Sn3Ge2SiN8 [R3m], +1% uniaxial strain along [1-100]
functional: DFT-HSE06
volume per atom: 11 A^3/atom